When MgF2 (P42/mnm) is measured, the band gap is 12.0 eV. HSE06@PBE gives rutile MgF$_2$ (space group No. 136) a computed minimum direct band gap of 9.105 eV.